Crystal; Space group; System; Functional; Calculated E_g [eV]
AlBN2; P3m1; -; PBE0; 6.24
Ag6CdAl; P4/mmm; -; HSE06 hybrid DFT; 0.00
SiSn; F-43m; -; rMS-RPBEl; 0.76
Pt5PdS12; C2/m; under uniaxial strain of +0.8% in the [100] direction; HSE06+D3(BJ); 1.21
CuCo2CrO4; C2/m; +0.8% (001) biaxial strain; DFT (PBEsol); 0.00
Sc4SbTe3; Cmmm; -; HSE06 hybrid DFT; 0.00
ordered PbGe0.8Sn0.2; Imm2; -; HSE06 hybrid DFT; 0.00
C12H14Cl2N2O8; P-1; -; rVV10; 3.15